DFT results

According to PET-OMat-S (machine-learned potential), Zr2IrPt3Si4 (P-4m2) has a shear modulus (Hill average) of 61.42 GPa, a Young's modulus (Hill average) of 166.1 GPa, an elastic constant C11 of 245.5 GPa, an elastic constant C12 of 163.2 GPa, an elastic constant C13 of 155.5 GPa and an elastic constant C33 of 250.4 GPa.
At the DFT-PBEsol level, TaNb3P4 (Cm) shows a formation energy of -1.08 eV per atom.
According to DFT-r2SCAN, Ti3VN4 (Cmmm) has a longest distance from Ti to its first shell of neighbours of 2.107 Å.
At the DFT-PBEsol level, LuNbSe4 (lutetium niobium selenide) (C2/c) ((001)-plane biaxial strain: +1%) shows a volume of 23.5 Å³ per atom.
According to r²SCAN+D4, nitronium nitrate (nitrogen(V) oxide) (P63/mmc) (remark: doubtful) has a hole mass (harmonic mean over directions) of 3.200 m_e.
At the GW (G₀W₀@r²SCAN) level, C2Cl16Si6 (P-1) (at 3 GPa) shows a calculated band gap of 7.09 eV.
At the DFT-PBEsol level, ordered Sr0.5Ca1.5RhAgN (Fmmm) shows a density of states within about 0.2 eV of the Fermi level of 0.397 states/eV per atom, a shear modulus (Hill average) of 41.04 GPa, a Young's modulus (Hill average) of 105.0 GPa, a Poisson's ratio (Hill average) of 0.279, a longitudinal speed of sound in a polycrystal of 4.876 km/s and a transverse speed of sound in a polycrystal of 2.698 km/s.
At the PET-OMat-S (machine-learned potential) level, Nb2PtSi2 (niobium platinum silicide) (Immm) shows a formation energy of -0.72 eV per atom.